Computed values

r2SCAN+D3(BJ) gives monoclinic C<sub>20</sub>H<sub>8</sub>Cl<sub>4</sub>N<sub>2</sub> (P2<sub>1</sub>/c, No. 14) (at 1 GPa) a lowest Γ-point phonon frequency excluding acoustic modes (imaginary reported as negative) of 30.83 cm⁻¹.
r²SCAN gives monoclinic BiFeLaBaO<sub>6</sub> (Cm, No. 8) a lattice constant a of 10.06 Å, a unit cell dimension b of 5.871 Å, a unit-cell parameter c of 5.891 Å, a density ρ of 7.417 g/cm^3, an avg. NN distance r<sub>NN</sub> of 2.130 Å and an interaxial angle β in the conventional cell of 125.0 °.
GGA-PBEsol predicts that orthorhombic Ni<sub>5</sub>PdCo<sub>3</sub>Fe<sub>3</sub> (Pmm2, No. 25) (at 12 GPa) has a total magnetic moment per atom of 1.36 μB per atom.
LMBJ predicts that Nb2O5 (P-1) has a computed E<sub>gap</sub> of 3.75 eV. Experiment gives Nb2O5 (U3O8 type) a band gap of 3.3 eV.